Calculated properties

tetragonal La₂Pt₄GeSi₃ [P4̄m2], neutral nitrogen at an interstitial site (Nᵢ), 30-site supercell, all Δμ = 0 relative to the elemental phases; optB88-vdW (remark: doubtful: it includes the strain energy of another functional's geometry); defect formation energy: 0.55 eV
orthorhombic MnCoAl₁₂ [Amm2], neutral aluminum vacancy (V_{Al}) (next to 10 Al and 1 Co), 28-site supercell, all Δμ = 0 relative to the elemental phases; DFT-PBEsol; defect formation energy: 0.37 eV
tetragonal VRuCoGa [P4mm], neutral vanadium-on-ruthenium antisite, 32-site supercell, all Δμ = 0 relative to the elemental phases; SOGGA11 (remark: doubtful: it includes the strain energy of another functional's geometry); defect formation energy: 0.27 eV
tetragonal Y₂Zn₂In [P4/mbm], neutral carbon at an interstitial site (Cᵢ), 30-site supercell, all Δμ = 0 relative to the elemental phases; r²SCAN+SOC (remark: doubtful: it includes the strain energy of another functional's geometry); defect formation energy: 0.89 eV